Computed values

| Formula | Symmetry | System | Theory | Result | experimental value |
|---|---|---|---|---|---|
| Sr₂Ca | C2/m, monoclinic | - | r2SCAN | ħω_p 0.95 eV; v_F,rms 1.94 ×10⁵ m/s; resistivity–mean free path product (ρλ) 120 ×10⁻¹⁶ Ω m²; minimum plasma frequency 0.69 eV; ħω_p (max) 1.31 eV; figure of merit ρλ along the optimal transport axis 66.9 ×10⁻¹⁶ Ω m² | - |
| BaCaS₂ | P4/nmm, tetragonal | - | HSE06 | calculated band gap 3.04 eV | - |
| Y₈AsP₃Te₄ | R3̄m, rhombohedral | - | r2SCAN+rVV10 | elastic stiffness C11 142 GPa; elastic stiffness C12 37.3 GPa; elastic stiffness C13 52.9 GPa; elastic stiffness C33 128 GPa; elastic stiffness C44 64.2 GPa; elastic stiffness C14 -21.8 GPa | - |
| SrZn₂Al₃ | P6/mmm, hexagonal | - | r2SCAN | volume-normalized absorption cross section of a small nanosphere in water (400–700 nm) 11 μm²/μm³; volume-normalized absorption cross section of a small nanosphere in water (700–1350 nm) 4.5 μm²/μm³ | - |
| PbMnPuO₅ | P1̄, triclinic | - | r2SCAN+U | volume per atom 15.7 Å3/atom | - |
| Li₄OsO₅ | I4/m, tetragonal | 189Os Mössbauer spectrum | r2SCAN | osmium isomer shift δ_IS (rel. to Ir-189 source) -0.75 mm/s | - |
| YNi₆Pt₆ | Immm, orthorhombic | - | r2SCAN | mean atoms-in-molecules (AIM) charge on Y 1.88 e; mean atoms-in-molecules (AIM) charge on Ni 0.27 e; mean atoms-in-molecules (AIM) charge on Pt -0.58 e | - |
| Ba₆Pd₂PtAg | R3, rhombohedral | - | r2SCAN | mean atoms-in-molecules (AIM) charge on Ba 1.04 e; mean atoms-in-molecules (AIM) charge on Pd -1.60 e; mean atoms-in-molecules (AIM) charge on Pt -1.76 e; mean atoms-in-molecules (AIM) charge on Ag -1.27 e | - |
| Nb2ZnAl3 | P63/mmc | - | r2SCAN | ħω_p (intraband, unscreened) 3.72 eV; lowest bare plasma energy over all polarisations 3.50 eV; lowest plasmon frequency 17.31 eV; solar absorptance α_s (opaque) 45 %; luminous transmittance of a 10 nm thick film 21 %; width of the photon-energy range with hyperbolic dispersion 0.00 eV | - |
| Fr₃KTe₂ | P4̄m2, tetragonal | - | r2SCAN+rVV10 | electron effective mass m* 0.29 m_0 | - |
| Mg₁₄ZnVO₁₆ | Pmmm, orthorhombic | - | r2SCAN+U | E_f -2.90 eV atom⁻¹ | - |
| Ca₈Rh₂Zn | Cm, monoclinic | - | r2SCAN | electronic density of states at the Fermi level N(E_F) 0.57 per eV per atom | - |
| Cs₂AgSbBr₆ double perovskite | - | - | r2SCAN+rVV10 | volume per atom 34.5 Å3/atom | - |
| Na₂CuP₄O₁₂ | C2/c, monoclinic | - | r2SCAN | E_f -2.21 eV atom⁻¹ | - |
| Hf2Sb | I4/mmm | - | r2SCAN | site-averaged Hf spin moment (incl. induced contributions) 0.23 μ_B | - |
| La₅Pt₄AuAl₁₅ | I4mm, tetragonal | - | r2SCAN | calculated band gap 0.00 eV | - |
| V₂O₃ | Iba2, orthorhombic | - | r2SCAN+U | band-gap shift per unit pressure -10.8 meV/GPa; calculated volumetric deformation potential of the energy gap 2.30 eV; calculated volume deformation potential of the minimum direct band gap 2.25 eV; log-log slope of magnetic moment versus volume 0.24; inverse volume compressibility 213 GPa | V2O3 (karelianite, R-3c): bulk modulus = 171 GPa (isothermal, pressure derivative assumed 4, high-pressure XRD) |
| Ba₈RhPd₃ | C222, orthorhombic | - | r2SCAN | Ba-5d N(E_F) per eV per Ba atom 0.60; Rh-4d N(E_F) per eV per Rh atom 0.090; Pd-4d N(E_F) per eV per Pd atom 0.029 | - |
| ScZrIrAg | F4̄3m, cubic | - | r2SCAN | ħω_p 3.83 eV; v_F,rms 3.69 ×10⁵ m/s; resistivity–mean free path product (ρλ) 12.7 ×10⁻¹⁶ Ω m² | - |
| Zr₅Pt₃ | P6₃/mcm, hexagonal | - | r2SCAN | reflectivity (450 nm) 47 %; reflectivity (550 nm) 55 %; reflectivity (633 nm) 52 %; reflectivity (650 nm) 52 % | - |
| TlCeBr₄ | C2/c, monoclinic | - | r2SCAN+U | depth of the opposite-spin VBM below the overall VBM 0.72 eV; energy of the other spin channel's band edge above the conduction band minimum 0.87 eV | - |
| Mn₃NiAl₄ | P4/mmm, tetragonal | - | r2SCAN | Mn 3d electron count per atom (filled states) 5.8; occupied Mn 3d band centre relative to E_F -2.38 eV; Ni 3d electron count per atom (filled states) 9.0; occupied Ni 3d band centre relative to E_F -2.48 eV; Al 3p electron count per atom (filled states) 2.5; occupied Al 3p band centre relative to E_F -3.94 eV | - |
| Sc₄Ni₃Au | R3̄m, rhombohedral | - | r2SCAN | imaginary part of the interband dielectric function at 3 eV 10; imaginary part of the interband dielectric function at 5 eV 8.9 | - |
| CsMoO2(PO4) | Fddd | - | r2SCAN | energy offset between the first and second valence bands 0.00 eV | - |
| SrNi2Si | R-3m | - | r2SCAN | E_f -0.49 eV atom⁻¹ | - |
| TlMn₂SnO₆ | P1, triclinic | - | HSE06 | calculated band gap 1.09 eV | - |
| Rb₃Bi₂Cl₉ | P321, trigonal | - | r2SCAN shifted to the HSE06 gap + SOC | direct absorption edge (α = 1 μm⁻¹) 2.97 eV; calculated E_onset − E_g 0.16 eV; direct absorption edge (α = 10 μm⁻¹) 3.17 eV; α_direct at λ = 589 nm 0.00 per μm; η_max of an ideal 0.5 μm thick solar cell (direct transitions only) 4.7 % | - |
| CsNa₂TlF₆ | R3, rhombohedral | - | r2SCAN | shortest Tl–F bond length 2.18 Å; shortest Na–F bond length 2.23 Å; shortest Cs–F bond length 2.88 Å | - |
| YAuSi | Pmmm | - | r2SCAN | average interband ε₂ between 800 and 2500 nm 17 | - |
| Cr₃(PO₄)₂ | P2₁/c, monoclinic | - | r2SCAN+U shifted to the HSE06 gap | principal index of refraction at λ = 589 nm with vibration direction 20° from c 1.73; real part of the refractive index at 589 nm with the electric field 17° off the a axis 1.77; n (E ∥ b, λ = 589 nm) 1.78 | - |
| Ba₂CuAsO | P2₁/m, monoclinic | - | r2SCAN+rVV10 | B/G ratio 1.90; v_l 4.04 km s⁻¹; transverse sound velocity 2.25 km s⁻¹; average sound velocity 2.50 km s⁻¹; Debye characteristic temperature 258 K; κ_ph,min 0.57 W/(m·K) | - |
| Zr₄TaN₄ | I4/m, tetragonal | - | r2SCAN | elastic stiffness C16 2.5 GPa | - |